DFT results

compound, symmetry, functional, result
triclinic In2SiS3, P-1, DFT-r2SCAN, r2SCAN gap without the coupling 1.53 eV
orthorhombic CdCr2SeS3, Imm2, DFT-r2SCAN, energy above hull 8 meV/atom; cohesive energy 3.74 eV/atom; density 4.61 g/cm³